| Compound | Case | Theory | Remark | ΔE vs. 0.667 rocksalt MgO + 0.333 wurtzite BeO [meV per formula unit] |
|---|---|---|---|---|
| periodic (110) heterostructure of alternating B1-phase MgO and BeO layers | 2 and 1 cation planes in turn, stress-free | HSE06 on r2SCAN+rVV10 geometries | not checked against measurements | 301.6 |